{"compound": "intermetallic TiMo", "space_group": "Cmmm, orthorhombic", "method": "DFT (r2SCAN)", "ρ_calc [g/cc]": 7.55, "decomposition energy (negative if stable) [meV/atom]": 55, "atomization energy per atom [eV/atom]": 5.22, "DOS at the Fermi level [per eV per atom]": 1.09}
{"compound": "intermetallic Li2AuSn", "space_group": "F-43m, cubic", "method": "DFT (r2SCAN)", "ρ_calc [g/cc]": 8.05, "decomposition energy (negative if stable) [meV/atom]": -56, "atomization energy per atom [eV/atom]": 3.01, "DOS at the Fermi level [per eV per atom]": 0.24}
{"compound": "titanium aluminum carbide Ti5Al2C3", "space_group": "R-3m, rhombohedral", "method": "DFT (r2SCAN)", "ρ_calc [g/cc]": 4.16, "decomposition energy (negative if stable) [meV/atom]": 0, "atomization energy per atom [eV/atom]": 6.19, "DOS at the Fermi level [per eV per atom]": 0.31}
{"compound": "Ge3Te2Se", "space_group": "P-3m1, trigonal", "method": "r2SCAN+rVV10", "ρ_calc [g/cc]": 6.21, "decomposition energy (negative if stable) [meV/atom]": 64, "atomization energy per atom [eV/atom]": 3.38}
{"compound": "tin germanide SnGe", "space_group": "F-43m, cubic", "method": "DFT (r2SCAN)", "ρ_calc [g/cc]": 5.52, "decomposition energy (negative if stable) [meV/atom]": 30, "atomization energy per atom [eV/atom]": 3.54, "DOS at the Fermi level [per eV per atom]": 0.00}
{"compound": "copper indium germanide Cu6InGe", "space_group": "Pmm2, orthorhombic", "method": "r2SCAN+rVV10", "ρ_calc [g/cc]": 9.13, "decomposition energy (negative if stable) [meV/atom]": 22, "atomization energy per atom [eV/atom]": 3.93, "DOS at the Fermi level [per eV per atom]": 0.29}
{"compound": "aluminium oxyfluoride (AlOF)", "space_group": "Pnma, orthorhombic", "method": "DFT (r2SCAN)", "ρ_calc [g/cc]": 3.33, "decomposition energy (negative if stable) [meV/atom]": 35, "atomization energy per atom [eV/atom]": 5.96}
{"compound": "AlZnSbTe", "space_group": "R3m, rhombohedral", "method": "DFT (r2SCAN)", "ρ_calc [g/cc]": 4.81, "atomization energy per atom [eV/atom]": 2.75, "DOS at the Fermi level [per eV per atom]": 0.021}
{"compound": "NiAlGe", "space_group": "F-43m", "method": "DFT (r2SCAN)", "ρ_calc [g/cc]": 6.02, "decomposition energy (negative if stable) [meV/atom]": 30, "atomization energy per atom [eV/atom]": 4.46, "DOS at the Fermi level [per eV per atom]": 0.33}
{"compound": "nickel zirconium germanide Ni2ZrGe", "space_group": "Pnma, orthorhombic", "method": "DFT (r2SCAN)", "ρ_calc [g/cc]": 8.18, "decomposition energy (negative if stable) [meV/atom]": 70, "atomization energy per atom [eV/atom]": 5.32, "DOS at the Fermi level [per eV per atom]": 0.48}
{"compound": "spinel zinc gallium oxide", "space_group": "Fd-3m, cubic", "method": "DFT (r2SCAN)", "ρ_calc [g/cc]": 6.18, "decomposition energy (negative if stable) [meV/atom]": -54, "atomization energy per atom [eV/atom]": 4.66, "measured": "density = 6.1544 g/cm³"}
{"compound": "Na2Sr6Ni", "space_group": "Fm-3m", "method": "DFT (r2SCAN)", "ρ_calc [g/cc]": 2.48, "decomposition energy (negative if stable) [meV/atom]": 31, "atomization energy per atom [eV/atom]": 1.93, "DOS at the Fermi level [per eV per atom]": 0.67}